{"formula": "Ca3La3Rh3PdPt2", "sg": "C2", "xc": "r2SCAN+SOC", "remark": "doubtful: it includes the strain energy of another functional's geometry", "energy of mixing from CaLaRhPt and CaLaRhPd in the Amm2 structure [meV/atom]": -1.556}